Calculated properties

1. amorphous Ga₂O₃ (a-Ga₂O₃), Ga atom (bonded to 4 O at 1.83 to 1.89 Å), pristine structure from quench run 5: r²SCAN (remark: such values missed their lab check; a learned potential made the glass; the sign means little, as η is near 1) ⁷¹Ga quadrupole coupling C_Q (eQV_zz/h) 14.9 MHz, quadrupolar asymmetry 0.90
2. wurtzite zinc oxide, Bi substituting for Zn, charge state +2, total spin 1/2, approximate point group C3v: DD-PBE0 on HSE06 geometries sum of Bi atomic spin populations 0.14 electrons, sum of O atomic spin populations 0.82 electrons, sum of Zn atomic spin populations 0.04 electrons
3. amorphous In-Ga-Zn oxide (In:Ga:Zn = 1:2:1), H atom (neighbours Zn at 1.61 Å (which has 4 O), Ga at 1.76 Å (3 O); nearest O at 2.53 and 2.68 Å) at an O vacancy holding one H (charge -1; as H on metal; the missing O was bonded to 2 Ga and 1 Zn; nearest metals Ga at 1.4 Å, Ga at 2.1 Å, Zn at 2.6 Å, Ga at 2.9 Å and Ga at 3.1 Å): HSE06 on r²SCAN geometries (remark: such values missed their lab check, which had only other elements; a learned potential made the glass; it may ionize in a larger cell; metals trap two of the electrons, and in HSE06 such forms are almost never as stable as charge +1) ²H NMR quadrupolar coupling parameter C_Q 0.080 MHz, quadrupolar asymmetry 0.15
4. cubic yttrium oxide, Ge substituting for Y paired with N substituting for O, charge +3, spin 1/2, on the Y site with 6 O at a mean 2.28 Å, about C1 symmetry, nucleus: Y with 6 O at 2.18 to 2.42 Å, 3.3 Å from the atom with the most spin: HSE06 (remark: the isotropic part lacks core polarization) ⁸⁹Y HFC principal value (smallest in magnitude) -5.13 MHz, intermediate-magnitude principal value of the ⁸⁹Y hyperfine tensor -5.18 MHz, ⁸⁹Y HFC principal value (largest in magnitude) -8.56 MHz